crystal	space group	method	number of 5d electrons per lanthanum atom in filled states	number of 4f electrons per lanthanum atom in filled states	normalized first moment of the occupied La 4f projected density of states about EF [eV]	number of 4d electrons per palladium atom in filled states	normalized first moment of the occupied Pd 4d projected density of states about EF [eV]	number of 3d electrons per copper atom in filled states
tetragonal La2PdCu3As4 (lanthanum palladium copper arsenide)	P-4m2	DFT (r2SCAN)	2.1	0.2	-1.86	9.3	-3.17	9.7